Computed values

Formula	Symmetry	Case	Method	Remark	Result
4H-SiC	P63mc	Pt on Si's site, on the hexagonal site of Si, net spin 1 μB at charge +1 and 2 μB at charge 0	r2SCAN	the spin is unsure; such energies were too low in their lab check	vertical emission energy if radiative (electron capture at charge +1) 1.48 eV; vertical photoionization energy (electron release from charge 0) 2.00 eV; vertical emission energy if radiative (hole capture at charge 0) 0.61 eV; vertical photoionization energy (hole release from charge +1) 1.13 eV
baddeleyite-type hafnia	-	Sr dopant on a Hf site, net spin 1 μB at charge +1 and 0 μB at charge 0, in a metastable form at charge 0	r2SCAN	such energies were too low in their lab check	vertical emission energy if radiative (electron capture at charge +1) 3.27 eV